crystal  case  method  remark  result
non-crystalline Al$_{2}$O$_{3}$ carrying 7.2 fluorine atoms per nm² of surface  surface Al atom (bonded to F and 2 O, and to C of the adsorbate; 1.0 Å below the adsorbate-free surface's top heavy atom) beside intact adsorbed MgCp2, coverage 0.90 per nm²  r2SCAN on r2SCAN+rVV10 geometries  one small patch, and a learned potential made the glass; the surface is metastable, as it has a lower form; partly dissociated, with a bond stretched by over 18%; a bond of the surface opens  Bader charge of Al (ground state) 2.45 e; Bader charge of Al (with the core hole, counting its charge) 2.73 e
bare Al(111)  surface Al atom (bonded to 8 Al, and to Mo of the adsorbate; 0.1 Å below the adsorbate-free surface's top heavy atom) beside reacted MoF6 (split into F4Mo (on Al) and 2 × F (on Al)), coverage 0.91 per nm²  r2SCAN on r2SCAN+rVV10 geometries  other products may be lower  Bader charge of Al (ground state) 0.48 e; Bader charge of Al (with the core hole, counting its charge) -1.32 e
AlN (0001) face with adsorbed fluorine (F/top-layer Al atomic ratio = 0.75)  surface Al atom (bonded to 3 N, and to Br of the adsorbate; 1.7 Å below the adsorbate-free surface's top heavy atom) beside reacted HBr (split into Br (on Al) and H (on F)), coverage 1.00 per nm²  r2SCAN on r2SCAN+rVV10 geometries  the slab has an unscreened polarization field; other products may be lower  Bader charge of Al (ground state) 2.38 e; Bader charge of Al (with the core hole, counting its charge) 2.53 e
rhombohedral LAO  complex formed by Mg incorporated on the Al sublattice and an O monovacancy ($\mathrm{Mg_{Al}}$–$\mathrm{V_{O}}$), charge -1, atom: Al with 5 O at 1.91 Å, 1.9 Å from the defect  r2SCAN  the vacancy's electrons may be shared out unevenly  Bader charge of Al (ground state) 1.66 e; change in the Bader charge of Al (from the perfect crystal) -0.86 e